Calculated properties

- MoSi2-type AlCr₂, point defect Nb_Al, 1 in 9: hybrid DFT (HSE06) ΔE_sub 0.5 eV
- corundum-type In₂S₃, point defect Sb_S, 1 in 24: DFT (PBEsol) ΔE_sub 2.6 eV
- MgSrBa₂O (P4/mmm), point defect Ca_Ba, 1 in 12: DFT (r2SCAN) ΔE_sub 0.0 eV
- GaCu₂PtSc₄ (R3̄m), point defect Y_Sc (14-fold site), 1 in 16: hybrid DFT (HSE06) ΔE_sub 0.3 eV